{"formula": "Al-site W at the [1-10] symmetric tilt Σ3 (111) grain boundary in CsCl-type NiAl", "case": "one solute atom per 0.57 nm²", "xc": "RPBE", "remark": "not checked against measurements", "segregation energy from a substitutional site in bulk NiAl (negative if bound) (most stable site) [eV]": -0.57}